Simulation summary

r2SCAN run on Σ17(530) grain boundary in Cu with substitutional S at the tight site finished: grain boundary segregation energy per defect = -1.10 eV, grain-boundary energy γGB = 0.469 J/m^2, GB excess volume = 0.641 angstrom, area-specific resistance = 0.4982 fΩ m²
r2SCAN (our DFT code) run on O/Ti(0001) system at an applied strain of -4% finished: O adsorption energy at 1/4 ML coverage = -6.26 eV, ΔWF at 1/4 ML coverage = -0.14 eV
r2SCAN (VASP, free layers: 2, layers: 4) run on O/Pb(111) adsorption system finished: O adsorption energy at 1/4 ML coverage = -1.38 eV, incremental adsorption energy of O from 1/4 to 1/2 ML coverage = -1.40 eV, differential O chemisorption energy (1/2 → 1 ML) = -1.61 eV, O–surface stretching frequency at 1/4 ML = 289 cm⁻¹
r2SCAN (our DFT code, on a learned potential's structure, coarse mesh) run on molybdenum Σ5(310) boundary with an interstitial carbon impurity at site #1 finished: grain boundary segregation energy per defect = -2.46 eV